As measured, unstrained SnO2 (P42/mnm) has an electron mobility of 260 cm²/(V s). According to PBEsol on HSE06 bands with spin–orbit coupling, rutile tin(IV) oxide (space group P42/mnm) ((100) biaxial strain, ε = +2%) has an electron mobility averaged over all directions at 300 K of 413.7 cm²/Vs, an average electron mobility μ_e parallel to the strain plane at 300 K of 446.5 cm²/Vs and a μ_e,⊥(300 K) along the strain-plane normal of 348.0 cm²/Vs.